formula & symmetry & method & Eg^dir − Eg (DD-r2SCANH) [eV] \\
\hline
GaHfTaO6 & No. 149 & DD-r2SCANH with spin-orbit coupling & 0.21 \\
ScIrS3 & Pnma & DD-r2SCANH with spin-orbit coupling & 0.02 \\
K2Ba(O2)2 & No. 72 & DD-r2SCANH with spin-orbit coupling & 0.00 \\
sodium arsenide & No. 185 & DD-r2SCANH with spin-orbit coupling & 0.00 \\
Pb2MgF6 & I4/mmm & DD-r2SCANH with spin-orbit coupling & 0.02 \\
TlAl2TeBr5 & No. 6 & DD-r2SCANH with spin-orbit coupling & 0.00 \\
Pb2La2O7 & Cmc21 & DD-r2SCANH with spin-orbit coupling & 0.00 \\
CsLaSe2 & No. 166 & DD-r2SCANH with spin-orbit coupling & 0.32 \\
ThNH & No. 216 & DD-r2SCANH with spin-orbit coupling & 0.69 \\
barium thiosilicate & No. 62 & DD-r2SCANH with spin-orbit coupling & 0.02 \\
CsBiTe2 & No. 166 & DD-r2SCANH with spin-orbit coupling & 0.16 \\
CaBeSiO4 & No. 82 & DD-r2SCANH & 0.16 \\
PbCdOCl2 & No. 12 & DD-r2SCANH with spin-orbit coupling & 0.00 \\
LiBC2O4F2 & Cmcm & DD-r2SCANH & 0.16 \\
SrCa2(O2)3 & No. 194 & DD-r2SCANH with spin-orbit coupling & 0.05 \\
Pb2HgCl6 & No. 2 & DD-r2SCANH with spin-orbit coupling & 0.32 \\
NaVWO6 & No. 8 & DD-r2SCANH with spin-orbit coupling & 0.02 \\
SrCuSF & No. 63 & DD-r2SCANH with spin-orbit coupling & 0.00 \\
Rb3AlO3 & C2/m & DD-r2SCANH with spin-orbit coupling & 0.00 \\
RaCu2ThSe4 & No. 12 & DD-r2SCANH with spin-orbit coupling & 0.24 \\
Cs2KSbBr6 & No. 225 & DD-r2SCANH with spin-orbit coupling & 0.00 \\
CoSbS & P213 & DD-r2SCANH with spin-orbit coupling & 0.23 \\
Si2O3(OH)2·2H2O & No. 9 & DD-r2SCANH & 0.00 \\
BiCuW2O8 & No. 2 & DD-r2SCANH with spin-orbit coupling & 0.00 \\